Task: estimate the transition-state theory on rev-vdW-DF2//r2SCAN+rVV10 result for the reaction BuCCH → C6H9* + H* (by C-H scission, on the surface's metal atoms; BuCCH = 1-hexyne) on bare TiN(100) (1.16 nm² cell, gas at 10 Pa) (remark: this method missed its lab check on sticking probabilities).
Answer: Arrhenius activation energy of the reaction from the adsorbed state at 250 °C 1.00 eV, common logarithm of the forward reaction rate coefficient (per second, from the adsorbed state) at 250 °C 4.4, log10 of the back-reaction rate constant in s⁻¹ at 250 °C 7.9 and log10 of the reaction probability at 250 °C -7.3

Task: estimate the transition-state theory on ωB97M-V//r2SCAN+rVV10 result for the reaction O-H* + Ru(tmm)(CO)3 → O-Ru(CO)3(tmm·H)* (Ru(tmm)(CO)3 = tricarbonyl(trimethylenemethane)ruthenium) at a full inhibitor layer of (dimethylamino)trimethylsilane (bound by SiMe3(NMe2) + H* → SiC3H9* + C2H7N; 2.8 per nm²) on a-SiO2 with a surface OH coverage of 4.1 per nm² (lateral cell area 1.45 nm², under 10 Pa of gas) (remark: not checked against measurements; an unconfirmed saddle; one patch of a glass that a learned potential made; the slab has a lower form; with estimated vibrations).
Answer: Arrhenius activation energy of the reaction from the adsorbed state at 250 °C 2.70 eV, common logarithm of the forward reaction rate coefficient (per second, from the adsorbed state) at 250 °C -14.1, log10 of the back-reaction rate constant in s⁻¹ at 250 °C 4.2 and log10 of forward reaction events per site per second at 250 °C, disregarding the reverse reaction -22.8